{"formula": "ScPt2Si", "sg": "No. 63", "case": "geometry optimized at the r²SCAN level, axis convention a < c < b", "xc": "r2SCAN + Boltzmann transport with a constant mean free path", "remark": "not checked against measurements", "transverse ordinary magnetoresistance Δρ/ρ0 (three-axis mean, B × mean free path = 100 T·nm) [%]": 0.72, "transverse ordinary magnetoresistance Δρ/ρ0 (three-axis mean, B × mean free path = 1000 T·nm) [%]": 23, "ordinary (orbital) longitudinal magnetoresistance averaged over three axes at a field–mean-free-path product of 100 T nm [%]": 0.25, "ordinary (orbital) longitudinal magnetoresistance averaged over three axes at a field–mean-free-path product of 1000 T nm [%]": 6.8}
{"formula": "LuPt2B", "sg": "No. 180", "case": "r2SCAN-relaxed structure", "xc": "r2SCAN + Boltzmann transport with a constant mean free path", "remark": "not checked against measurements", "transverse ordinary magnetoresistance Δρ/ρ0 (three-axis mean, B × mean free path = 100 T·nm) [%]": 2.7, "transverse ordinary magnetoresistance Δρ/ρ0 (three-axis mean, B × mean free path = 1000 T·nm) [%]": 100, "ordinary (orbital) longitudinal magnetoresistance averaged over three axes at a field–mean-free-path product of 100 T nm [%]": 0.92, "ordinary (orbital) longitudinal magnetoresistance averaged over three axes at a field–mean-free-path product of 1000 T nm [%]": 17}
{"formula": "LaNiPO", "sg": "No. 129", "case": "r2SCAN-relaxed structure", "xc": "LAK + Boltzmann transport with a constant mean free path", "remark": "not checked against measurements", "transverse ordinary magnetoresistance Δρ/ρ0 (three-axis mean, B × mean free path = 100 T·nm) [%]": 0.33, "transverse ordinary magnetoresistance Δρ/ρ0 (three-axis mean, B × mean free path = 1000 T·nm) [%]": 26, "ordinary (orbital) longitudinal magnetoresistance averaged over three axes at a field–mean-free-path product of 100 T nm [%]": 0.14, "ordinary (orbital) longitudinal magnetoresistance averaged over three axes at a field–mean-free-path product of 1000 T nm [%]": 8.0}
{"formula": "full-Heusler LuNi2Sn", "case": "r2SCAN-relaxed structure", "xc": "HSE06 + Boltzmann transport with a constant mean free path", "remark": "not checked against measurements", "transverse ordinary magnetoresistance Δρ/ρ0 (three-axis mean, B × mean free path = 100 T·nm) [%]": 1.0, "transverse ordinary magnetoresistance Δρ/ρ0 (three-axis mean, B × mean free path = 1000 T·nm) [%]": 32, "ordinary (orbital) longitudinal magnetoresistance averaged over three axes at a field–mean-free-path product of 100 T nm [%]": 0.74, "ordinary (orbital) longitudinal magnetoresistance averaged over three axes at a field–mean-free-path product of 1000 T nm [%]": 21}
{"formula": "LiCaGe2", "sg": "No. 62", "case": "r2SCAN-relaxed structure, b < a < c", "xc": "LAK + Boltzmann transport with a constant mean free path", "remark": "not checked against measurements", "transverse ordinary magnetoresistance Δρ/ρ0 (three-axis mean, B × mean free path = 100 T·nm) [%]": 0.52, "transverse ordinary magnetoresistance Δρ/ρ0 (three-axis mean, B × mean free path = 1000 T·nm) [%]": 19, "ordinary (orbital) longitudinal magnetoresistance averaged over three axes at a field–mean-free-path product of 100 T nm [%]": 0.18, "ordinary (orbital) longitudinal magnetoresistance averaged over three axes at a field–mean-free-path product of 1000 T nm [%]": 5.0}
{"formula": "rubidium", "sg": "No. 229", "case": "r2SCAN-relaxed structure", "xc": "PBEsol + Boltzmann transport with a constant mean free path", "remark": "not checked against measurements", "transverse ordinary magnetoresistance Δρ/ρ0 (three-axis mean, B × mean free path = 100 T·nm) [%]": 0.001, "transverse ordinary magnetoresistance Δρ/ρ0 (three-axis mean, B × mean free path = 1000 T·nm) [%]": 0.051, "ordinary (orbital) longitudinal magnetoresistance averaged over three axes at a field–mean-free-path product of 100 T nm [%]": 0.001, "ordinary (orbital) longitudinal magnetoresistance averaged over three axes at a field–mean-free-path product of 1000 T nm [%]": 0.035}
{"formula": "Heusler YPd2In", "case": "r2SCAN-relaxed structure", "xc": "HSE06 + Boltzmann transport with a constant mean free path", "remark": "not checked against measurements; the lattice has imaginary phonons at 295 K in one or more functionals", "transverse ordinary magnetoresistance Δρ/ρ0 (three-axis mean, B × mean free path = 100 T·nm) [%]": 1.2, "transverse ordinary magnetoresistance Δρ/ρ0 (three-axis mean, B × mean free path = 1000 T·nm) [%]": 33, "ordinary (orbital) longitudinal magnetoresistance averaged over three axes at a field–mean-free-path product of 100 T nm [%]": 0.49, "ordinary (orbital) longitudinal magnetoresistance averaged over three axes at a field–mean-free-path product of 1000 T nm [%]": 12}
{"formula": "6R-CaSi2", "sg": "R-3m", "case": "r2SCAN structure", "xc": "r2SCAN + Boltzmann transport with a constant mean free path", "remark": "not checked against measurements", "transverse ordinary magnetoresistance Δρ/ρ0 (three-axis mean, B × mean free path = 100 T·nm) [%]": 0.52, "transverse ordinary magnetoresistance Δρ/ρ0 (three-axis mean, B × mean free path = 1000 T·nm) [%]": 29, "ordinary (orbital) longitudinal magnetoresistance averaged over three axes at a field–mean-free-path product of 100 T nm [%]": 0.12, "ordinary (orbital) longitudinal magnetoresistance averaged over three axes at a field–mean-free-path product of 1000 T nm [%]": 3.4}
{"formula": "YIrGe", "sg": "No. 62", "case": "r2SCAN-relaxed structure, b < a < c", "xc": "HSE06 + Boltzmann transport with a constant mean free path", "remark": "not checked against measurements", "transverse ordinary magnetoresistance Δρ/ρ0 (three-axis mean, B × mean free path = 100 T·nm) [%]": 0.88, "transverse ordinary magnetoresistance Δρ/ρ0 (three-axis mean, B × mean free path = 1000 T·nm) [%]": 41, "ordinary (orbital) longitudinal magnetoresistance averaged over three axes at a field–mean-free-path product of 100 T nm [%]": 0.35, "ordinary (orbital) longitudinal magnetoresistance averaged over three axes at a field–mean-free-path product of 1000 T nm [%]": 13}
{"formula": "B2 ScIr", "sg": "No. 221", "case": "r2SCAN-relaxed structure", "xc": "PBEsol + Boltzmann transport with a constant mean free path", "remark": "not checked against measurements", "transverse ordinary magnetoresistance Δρ/ρ0 (three-axis mean, B × mean free path = 100 T·nm) [%]": 4.8, "transverse ordinary magnetoresistance Δρ/ρ0 (three-axis mean, B × mean free path = 1000 T·nm) [%]": 100, "ordinary (orbital) longitudinal magnetoresistance averaged over three axes at a field–mean-free-path product of 100 T nm [%]": 0.38, "ordinary (orbital) longitudinal magnetoresistance averaged over three axes at a field–mean-free-path product of 1000 T nm [%]": 2.5}
{"formula": "Cu2Sb", "sg": "P4/nmm", "case": "r2SCAN structure", "xc": "r2SCAN + spin-orbit coupling + Boltzmann transport with a constant mean free path", "remark": "not checked against measurements", "transverse ordinary magnetoresistance Δρ/ρ0 (three-axis mean, B × mean free path = 100 T·nm) [%]": 1.1, "transverse ordinary magnetoresistance Δρ/ρ0 (three-axis mean, B × mean free path = 1000 T·nm) [%]": 34, "ordinary (orbital) longitudinal magnetoresistance averaged over three axes at a field–mean-free-path product of 100 T nm [%]": 0.40, "ordinary (orbital) longitudinal magnetoresistance averaged over three axes at a field–mean-free-path product of 1000 T nm [%]": 11}
{"formula": "β-dimolybdenum nitride", "case": "r2SCAN-relaxed structure", "xc": "PBEsol + Boltzmann transport with a constant mean free path", "remark": "not checked against measurements; the lattice has imaginary phonons at 295 K in one or more functionals", "transverse ordinary magnetoresistance Δρ/ρ0 (three-axis mean, B × mean free path = 100 T·nm) [%]": 1.8, "transverse ordinary magnetoresistance Δρ/ρ0 (three-axis mean, B × mean free path = 1000 T·nm) [%]": 47, "ordinary (orbital) longitudinal magnetoresistance averaged over three axes at a field–mean-free-path product of 100 T nm [%]": 0.77, "ordinary (orbital) longitudinal magnetoresistance averaged over three axes at a field–mean-free-path product of 1000 T nm [%]": 21}
{"formula": "Li4Ba3Sb4", "sg": "No. 71", "case": "r2SCAN-optimized geometry with lattice parameters a < b < c", "xc": "PBEsol + Boltzmann transport with a constant mean free path", "remark": "not checked against measurements; without dispersion, so weakly bound layers or chains may lie too far apart; it has a gap, or nearly one, in some functional, so may be no metal", "transverse ordinary magnetoresistance Δρ/ρ0 (three-axis mean, B × mean free path = 100 T·nm) [%]": 6.0, "transverse ordinary magnetoresistance Δρ/ρ0 (three-axis mean, B × mean free path = 1000 T·nm) [%]": 170, "ordinary (orbital) longitudinal magnetoresistance averaged over three axes at a field–mean-free-path product of 100 T nm [%]": 1.8, "ordinary (orbital) longitudinal magnetoresistance averaged over three axes at a field–mean-free-path product of 1000 T nm [%]": 16}
{"formula": "Ni3Bi2Se2", "sg": "No. 12", "case": "r²SCAN geometry, cell setting with c < b < a", "xc": "HSE06 + Boltzmann transport with a constant mean free path", "remark": "not checked against measurements", "transverse ordinary magnetoresistance Δρ/ρ0 (three-axis mean, B × mean free path = 100 T·nm) [%]": 1.4, "transverse ordinary magnetoresistance Δρ/ρ0 (three-axis mean, B × mean free path = 1000 T·nm) [%]": 42, "ordinary (orbital) longitudinal magnetoresistance averaged over three axes at a field–mean-free-path product of 100 T nm [%]": 0.78, "ordinary (orbital) longitudinal magnetoresistance averaged over three axes at a field–mean-free-path product of 1000 T nm [%]": 18}
{"formula": "Mg2Ir5GaB2", "sg": "No. 127", "case": "r2SCAN-relaxed structure", "xc": "HSE06 + Boltzmann transport with a constant mean free path", "remark": "not checked against measurements", "transverse ordinary magnetoresistance Δρ/ρ0 (three-axis mean, B × mean free path = 100 T·nm) [%]": 3.3, "transverse ordinary magnetoresistance Δρ/ρ0 (three-axis mean, B × mean free path = 1000 T·nm) [%]": 71, "ordinary (orbital) longitudinal magnetoresistance averaged over three axes at a field–mean-free-path product of 100 T nm [%]": 2.0, "ordinary (orbital) longitudinal magnetoresistance averaged over three axes at a field–mean-free-path product of 1000 T nm [%]": 36}
{"formula": "YRh2", "sg": "No. 227", "case": "r2SCAN-relaxed structure", "xc": "PBEsol + Boltzmann transport with a constant mean free path", "remark": "not checked against measurements", "transverse ordinary magnetoresistance Δρ/ρ0 (three-axis mean, B × mean free path = 100 T·nm) [%]": 2.7, "transverse ordinary magnetoresistance Δρ/ρ0 (three-axis mean, B × mean free path = 1000 T·nm) [%]": 65, "ordinary (orbital) longitudinal magnetoresistance averaged over three axes at a field–mean-free-path product of 100 T nm [%]": 0.78, "ordinary (orbital) longitudinal magnetoresistance averaged over three axes at a field–mean-free-path product of 1000 T nm [%]": 13}